{"formula": "CaMgS2", "sg": "Fd-3m", "xc": "r²SCAN", "net spin moment [μB/atom]": 0.00}
{"formula": "MoNaO6Sb", "sg": "Ima2", "xc": "r2SCAN+U", "net spin moment [μB/atom]": 0.00}
{"formula": "Gd2CH2", "sg": "P-3m1", "xc": "r²SCAN", "net spin moment [μB/atom]": 2.80}
{"formula": "AsBaRu2Si", "sg": "I4mm", "xc": "r²SCAN", "net spin moment [μB/atom]": 0.00}
{"formula": "Rh2Sr", "sg": "P6_3/mmc", "xc": "r²SCAN", "net spin moment [μB/atom]": 0.00}
{"formula": "Ba2Be4Al2O9", "sg": "P3", "xc": "r²SCAN", "net spin moment [μB/atom]": 0.00}
{"formula": "Re3W3YZr2", "sg": "P-3m1", "xc": "r²SCAN", "net spin moment [μB/atom]": 0.00}
{"formula": "RbSiHS", "sg": "P21/m", "xc": "r²SCAN", "net spin moment [μB/atom]": 0.00}
{"formula": "Ba2PdPt", "sg": "Fm-3m", "xc": "GGA-PBE", "net spin moment [μB/atom]": 0.00}
{"formula": "Ge2PtRbSb", "sg": "I4mm", "xc": "r2SCAN+rVV10", "net spin moment [μB/atom]": 0.00}
{"formula": "BaGe4Li2Th3", "sg": "R-3m", "xc": "r²SCAN", "net spin moment [μB/atom]": 0.00}
{"formula": "CuO2Tm", "sg": "P6_3/mmc", "xc": "r²SCAN", "remark": "4f moments left out", "net spin moment [μB/atom]": 0.00}